crystal  case  functional  remark  interatomic Cl-Zn distance in the activated complex (bond made by the reaction) [Å]  interatomic Si-F distance in the activated complex (bond made by the reaction) [Å]  r(Si-Cl) at the TS, bond broken [Å]  r(F-Zn) at the TS, bond broken [Å]  lower-bound estimate of the imaginary harmonic frequency at the transition state [cm^-1]
fluorinated w-ZnO(10-10) (11.9 F/nm²)  ligand transfer F* + SiFCl3 → Cl* + SiF2Cl2, which hands Cl to a top Zn atom (originally bonded to 4 F and 1 O), 1.34 nm² surface cell  r2SCAN+rVV10  the surface is metastable, as it has a lower form  2.60  1.76  2.25  2.13  55